crystal & space group & system & method & substitution energy [eV] \\
\hline
ScCuOS & R-3m & Cl_O center, 1 in 8 & r2SCAN+D3(BJ)-ATM & 4.5 \\
Ti4CrC2N3 & R3m & S substituting for N (site 1 of 3), 1 in 12 & r2SCAN meta-GGA & 2.4 \\